Crystal	Space group	Case	Functional	Remark	Result
W4Te3Se9	P1	-	HSE	-	average DOS within approximately ±0.4 eV of the Fermi level 0.307 states/eV per atom
WMoS2Te2	P2_1/m, no. 11	P substituting for S (next to 3 W), 1 out of 8	PET-OMat-S (machine-learned potential)	doubtful: it includes the strain energy of another functional's geometry	ΔE_sub 1.20 eV
Ti2Co2NiSi4(11-20)	P-3m1, no. 164	7.6 Å slab	r²SCAN	-	surface formation energy 1.93 J/m^2
CdZn4Te5(0 1 0)	Cm, no. 8	4.3 Å slab	GGA-PBEsol	-	surface formation energy 0.26 J/m^2
Ba3YSb3	C2/c, no. 15	neutral Y monovacancy, 28-atom supercell, referenced to the pure elements	GGA-PBEsol	-	defect formation enthalpy ΔH_f 3.97 eV
MgScAu2Si2(11-20)	P-6m2, no. 187	6.3 Å slab	GGA-PBEsol	-	average DOS within approximately ±0.2 eV of the Fermi level 0.297 states/eV per atom
La6RhTe2	P31m, no. 157	Y substituting for La (14-fold site), 1 out of 18	r²SCAN	-	lattice parameter a 8.832 Å; cell length c 4.090 Å; average distance from the impurity site to the 2 nearest atoms 2.904 Å; lattice volume change on a per-atom basis -0.531 %
UFe4Al8	C2/m, no. 12	neutral Al monovacancy (12-fold site), 26 atoms/cell	PBEsol+SOC	doubtful	average DOS within approximately ±0.4 eV of the Fermi level 0.948 states/eV per atom; total spin magnetic moment of the cell 7.758 Bohr magnetons; largest on-site spin moment 1.489 Bohr magnetons; maximum absolute site-resolved orbital moment m_orb 1.627 Bohr magnetons